tetragonal nickel monoxide (NiO) [P4$_2$/mmc], (101) slab, slab thickness = 7.3 Å by PBEsol+U => E$_{vac}$ − E$_{VBM}$ 6.13 eV; vs observed: NiO (phase not stated): ionisation energy 5.4 eV (approximate, p-type)
trigonal TaGeSi(0001) surface [P3$_2$12], slab thickness = 8.9 Å by PBEsol => average nearest-neighbor distance 2.591 Å, slab thickness between the outermost nuclei 7.042 Å, shortest interatomic distance d$_{min}$ 2.521 Å
orthorhombic Si$_2$CGe(100) surface [Pmn2$_1$], slab thickness = 9.7 Å by SevenNet-0 (machine-learned potential) => surface energy σ 0.70 J m-2
MgY2GeSb [Pmc21] by PET-MAD-S 1.6 (machine-learned potential) => enthalpy of formation -0.88 eV per atom
orthorhombic Li$_2$CoCl$_4$ [Cmmm], copper at the cobalt position, 1 of 4 replaced by PBE => a-axis length 7.335 Å, b-axis length 10.28 Å, unit-cell edge length c 3.625 Å, average distance from the dopant site to its 6 nearest neighbors 2.496 Å, change in average atomic volume -0.053 %
ferroelectric sodium nitrite(110) surface, slab thickness = 11.9 Å by r²SCAN => average nearest-neighbor distance 1.548 Å, slab thickness between the outermost nuclei 9.806 Å, shortest interatomic distance d$_{min}$ 1.257 Å
hexagonal ordered InSe$_{0.5}$S$_{0.5}$ [P6$_3$mc] by PBE+D3(BJ) => elastic stiffness c13 12.95 GPa, elastic stiffness c33 37.15 GPa, elastic stiffness c44 8.77 GPa
R8 Ge [R-3] by LDA => electronic density of states near the Fermi level (within about 0.4 eV) 0.153 states/eV per atom
Sb$_2$AsPO$_8$, ultrathin sheet by LDA (remark: doubtful) => E$_{vac}$ − E$_{VBM}$ 6.85 eV
3C-silicon carbide(110) surface [F$\bar{4}$3m], d$_{slab}$ = 4.7 Å, hydrogen termination by HSE06@PBE => E$_{vac}$ − E$_{CBM}$ 2.14 eV
epsilon-tungsten semicarbide, neutral carbon vacancy (site 2 of 2), W-rich limit, 27-atom supercell by PET-MAD-S 1.6 (machine-learned potential) => formation energy E$_f$ 0.64 eV
trigonal CaZnO$_2$ [P3m1], copper at the calcium position (site 1 of 3), 1 of 12 replaced by HSE06 => calculated widest band gap in the vicinity of the Fermi level 1.374 eV, calculated HOMO-LUMO gap 0.000 eV, net spin magnetization integrated over the cell 1 μ_B, maximum site-projected spin moment 0.623 μ_B